According to r2SCAN+rVV10, CdTe2Zn [P-4m2] has a bulk modulus of 47 GPa.

According to r2SCAN+U+rVV10, Cl6Cs2CuPd [I4/mmm] has a nearest neighbours (Cu–Cl) of 2.27 Å, a nearest neighbours (Pd–Cl) of 2.38 Å and a nearest neighbours (Cs–Cl) of 3.52 Å.

At the r²SCAN level, Sn3Y [Cmcm] shows a plasma frequency of 4.64 eV, a rms Fermi velocity of 7.96 ×10⁵ m/s, a resistivity times mean free path of 19.6 ×10⁻¹⁶ Ω m², a lowest plasma frequency of 3.01 eV, a highest plasma frequency of 5.34 eV and a resistivity times mean free path along best axis of 15.4 ×10⁻¹⁶ Ω m².

At the r2SCAN+rVV10 shifted to the HSE06 gap level, C11H16N4O [P-1] shows a refractive index at 589 nm (at 31° from c) of 1.56, a refractive index at 589 nm (at 13° from a) of 1.81 and a refractive index at 589 nm (at 43° from b) of 1.94.